Simulation summary

Formula & Case & Functional & Remark & Nuclear quadrupole coupling constant C_Q of ²H [MHz] & EFG asymmetry parameter η \\
\hline
amorphous InGaZnO$_4$ cooled from the melt at 270 K/ps & H atom (neighbours Zn at 1.66 Å (which has 3 O), Zn at 1.76 Å (3 O); nearest O at 2.79 and 2.80 Å) at an O vacancy holding one H (charge +1; as H on metal; the missing O was bonded to 1 In and 3 Zn; nearest metals Zn at 1.9 Å, Zn at 1.9 Å, Zn at 2.3 Å, In at 2.4 Å and Ga at 3.6 Å) & r²SCAN & such values missed their lab check, which had only other elements; a learned potential made the glass & 0.053 & 0.60 \\